Ca1 I1 P1 Zr1 (space group R3m) was studied in MACE-MPA-0 (machine-learned potential), where its average volume per atom equals 25.2 Å3/atom.

Within HSE06 hybrid DFT, Nb2 P3 (space group C2/m) is found to have a computed E_gap of 0.00 eV.

Within PET-OMat-S (machine-learned potential), Hg1 In4 Pd1 (space group P4/mmm) (cell parameters taken from PdZnIn₄) is found to have a bulk modulus K of 74 GPa.

Within GGA-PBEsol, Li1 Mg2 Sc2 (space group I4/mmm) is found to have an electronic DOS in a window of about ±0.2 eV centered on the Fermi energy of 1.026 states/eV per atom, a Voigt–Reuss–Hill shear modulus of 25.27 GPa, an E_Hill of 63.52 GPa, an elastic constant C11 of 63.98 GPa, an elastic constant C12 of 28.00 GPa and an elastic constant C13 of 38.19 GPa.

Within PET-OMat-S (machine-learned potential), As1 Te1 Y2 (space group R3̄m) is found to have a bulk modulus K of 67 GPa.

Ag4 Fe1 Y5 (space group P4/mmm) was studied in GGA-PBEsol, where its electronic DOS in a window of about ±0.2 eV centered on the Fermi energy equals 0.975 states/eV per atom, its spin polarisation near the Fermi level equals -21.25 % and its largest single-site spin moment (m_max) equals 1.700 μ_B.

Within GGA-PBEsol, Au2 S3 Se1 Si1 Zn1 (space group Cm) (remark: doubtful: it relaxed to a cell whose proportions differ from the given one's by over 8%) is found to have an average electron effective mass of 0.44 m_0.

Within HSE06 hybrid DFT, Hf1 Pb1 S3 (space group R3̄) (cell parameters taken from BaHfS₃) is found to have a computed direct gap Eg,dir of 2.583 eV and a median optical transition energy E_med of 4.940 eV.

Within PBEsol+SOC, Np (space group Im-3m) is found to have an electronic DOS in a window of about ±0.2 eV centered on the Fermi energy of 3.473 states/eV per atom and an avg. Fermi velocity vF of 2.548 10⁵ m/s.

Cd1 Sb2 (space group Pa3̄) was studied in HSE06 hybrid DFT (remark: doubtful: it includes the strain energy of another functional's geometry), where its E_form equals 0.18 eV/atom.

Within r2SCAN meta-GGA, Ir6 Nb1 Ti5 (space group Immm) is found to have an electronic DOS in a window of about ±0.4 eV centered on the Fermi energy of 0.576 states/eV per atom, a Voigt–Reuss–Hill shear modulus of 95.41 GPa, an E_Hill of 253.9 GPa, a VRH Poisson's ratio of 0.331, a speed of sound (longitudinal, polycrystalline) of 5.245 km s⁻¹ and a speed of sound (shear waves, polycrystal) of 2.637 km s⁻¹.

Within MACE-MPA-0 (machine-learned potential), Ag2 Bi2 Ca2 S3 Se3 (space group Pm) is found to have a bulk modulus K of 40 GPa.

Within r2SCAN meta-GGA, Mg1 N1 Ti2 (space group C2/m) is found to have an E_form of -1.03 eV/atom.

Within v2-sregTM, Co1 Ge4 La2 Pt3 (space group P4̄m2) (collinear AFM, moments changing sign from one (110) plane to the next) is found to have an electronic DOS in a window of about ±0.4 eV centered on the Fermi energy of 0.503 states/eV per atom and a largest single-site spin moment (m_max) of 1.273 μ_B.

Within GGA-PBEsol, Ca4 Hg1 Se5 (space group R3̄m) is found to have an average volume per atom of 25.0 Å3/atom.

Co3Pd5 (space group P4/mmm) (-1.5% biaxial strain in the (001) plane) was studied in GGA-PBEsol, where its strain along the (001) plane normal equals 1.788 %.